With HSE06, we obtain for NaNdS2 (R-3m) a magnetization M of 0.75 μ_B/atom.

Calculations on a 2D slab of orthorhombic PbSe (Cmcm, No. 63) (2-layer-thick film) with PBE0@PBE yield an ionization potential of 5.15 eV.

With PBEsol, we obtain for monoclinic ordered Mg₀.₆Zn₀.₄O (C2/m, No. 12) a bulk elastic modulus of 168 GPa.

Calculations on tetragonal Pb₂TiRuO₆ (I4/m, No. 87) with PBEsol yield a N(E) within ~0.4 eV of EF of 0.326 states/eV per atom, a spin polarization near the Fermi level of -33.79 % and a largest local spin magnetic moment μ_spin of 1.310 μ_B.

Calculations on a (100) slab of tetragonal K₂PtH₄ (I4/mmm, No. 139) (film thickness 11.4 Å) with PBE0@PBE yield a calculated VBM–CBM gap of 4.55 eV.

With PBE, we obtain for an Al-on-Zn substitution (Al_Zn) in trigonal MgCdZnO₃ (P3m1, No. 156) (site fraction 1/4) an a-axis lattice constant of 3.122 Å, a unit-cell parameter c of 7.882 Å, an average distance from the dopant site to its 6 nearest neighbors of 2.005 Å and a ΔV_atom/V_atom of -0.254 %.

With r2SCAN, we obtain for 9R-ZnS (R3m, No. 160) a calculated minimum vertical band gap of 2.632 eV. Experiment gives ZnS (zincblende, F-43m) a band gap of 3.8 eV (direct).

With PBEsol, we obtain for the (0001) surface of C40 CrSi2 (P6222) (10.5 Å film) (remark: doubtful) a surface energy per unit area of 2.17 J/m^2.

With HSE06+D3(BJ), we obtain for the (11-20) surface of InGa2Al2As5 (R3m) (8.2 Å film) an ionization potential of 5.52 eV.

With r2SCAN+D3(BJ), we obtain for a (0001) slab of β-Si₃N₄ (film thickness 4.4 Å) an electron affinity (EA) of 4.30 eV. Experiment gives Si3N4 (amorphous) an electron affinity of 2 eV.

Calculations on a neutral As interstitial (Asᵢ) in trigonal In₃NAs₂ (P3m1, No. 156) (24-atom supercell) with PBEsol yield a maximum host-atom displacement Δr_max of 1.208 Å.

With HSE06@PBE, we obtain for a (112̄0) slab of trigonal Y₂O₂S (film thickness 3.8 Å) an ionization potential of 5.83 eV.

Calculations on tetragonal ordered Al₀.₂₅In₀.₂₅Ga₀.₅As (P4̄2m, No. 111) with LDA yield a V/N of 23.3 Å^3/atom.

With LDA, we obtain for a neutral Se interstitial in BiSb3Se3Te3 (Cm) (30-atom cell, from the pure elements) (remark: doubtful: it includes the strain energy of another functional's geometry) a formation energy of 1.10 eV.

With Stillinger-Weber (force field), we obtain for orthorhombic ordered ZnSe₀.₂₅S₀.₅Te₀.₂₅ (Amm2, No. 38) a bulk elastic modulus of 86 GPa.

With PBEsol, we obtain for an O-on-N substitution (O_N) in rhombohedral MgGeN₂ (R3̄m, No. 166) (site fraction 1/14) an a-axis lattice constant of 2.985 Å, a unit-cell parameter c of 14.99 Å, an average distance from the dopant site to its 6 nearest neighbors of 2.173 Å and a ΔV_atom/V_atom of 1.923 %.

With PBE, we obtain for a (0001) slab of trigonal LiAg₂ (P3̄m1, No. 164) (film thickness 13.7 Å) a surface energy per unit area of 0.57 J/m^2.

With PBE, we obtain for a P-on-S substitution (P_S) in rhombohedral CsLaS₂ (R3̄m, No. 166) (site fraction 1/14) an a-axis lattice constant of 4.369 Å, a unit-cell parameter c of 24.16 Å, an average distance from the dopant site to its 3 nearest neighbors of 2.996 Å and a ΔV_atom/V_atom of 0.641 %.

Calculations on the (100) surface of Ti2SeS (Imm2) (9.9 Å film) with rev-vdW-DF2 yield a WF of 3.88 eV.

With LDA, we obtain for a (112̄0) slab of trigonal Au₃AgIn (P3m1, No. 156) (film thickness 4.6 Å) (remark: doubtful: it includes the strain energy of another functional's geometry) a surface energy per unit area of 1.14 J/m^2.

Calculations on tetragonal ThAgPO (P4/nmm, No. 129) with r2SCAN yield a calculated VBM–CBM gap of 0.17 eV.

With r2SCAN+rVV10, we obtain for an I-on-Te substitution (I_Te) (site 4 of 4) in trigonal Sc₄GeTe₇ (P3̄m1, No. 164) (site fraction 1/21) (remark: doubtful: the moment doesn't fit the electron count, so bands are partly filled on this k-mesh) a net spin magnetic moment per cell of 0.625 μ_B and a largest local spin magnetic moment μ_spin of 0.065 μ_B.

Calculations on tetragonal ordered Hf₀.₂₅Ti₀.₅Zr₀.₂₅O₂ (P422, No. 89) with PBEsol+U (remark: doubtful: the cell and its end members may not have kept one structure) yield a ΔH_mix relative to Hf₃ZrO₈ (P4̄2m) and Ti₃ZrO₈ (P4̄2m) of -34.02 meV/atom.

With PBE+D3, we obtain for a (112̄0) slab of rhombohedral LaAgO₂ (R3̄m, No. 166) (film thickness 5.8 Å) an ionization potential of 3.93 eV.

With SevenNet-0 (machine-learned potential), we obtain for a (110) slab of orthorhombic Fe₂CoNi (Pmmm, No. 47) (film thickness 7.9 Å) a surface energy per unit area of 1.74 J/m^2.

With r2SCAN, we obtain for a (010) film of TaMo (about 14 Å thick ({110} on the underlying cubic axes)) a N(E) within ~0.2 eV of EF of 0.735 states/eV per atom.

Calculations on the (110) surface of ZrCrRu2 (P4/mmm) (6.7 Å film) with PBE yield a magnetization M of 0.52 μ_B/atom.

With PBEsol, we obtain for monoclinic ordered Hf₀.₅Zr₀.₅GeO₄ (Pm, No. 6) a me* of 0.70 m_e.

With PBE, we obtain for a (001) slab of fcc Ni (film thickness 5.2 Å) a magnetization M of 0.73 μ_B/atom.

Calculations on a (100) slab of orthorhombic NiGe (film thickness 8.0 Å) with PBEsol yield a mean distance to the closest neighbouring atom of 2.349 Å, a film thickness measured between the outermost atomic centers of 7.203 Å and a shortest interatomic distance of 2.310 Å.

With MACE-MPA-0 (machine-learned potential), we obtain for Y5In3O12 (P1) a bulk elastic modulus of 141 GPa.

With PBE, we obtain for a (010) slab of orthorhombic TiNbO₄ (Cmmm, No. 65) (film thickness 6.8 Å) (remark: doubtful: it includes the strain energy of another functional's geometry) a surface energy per unit area of 0.55 J/m^2.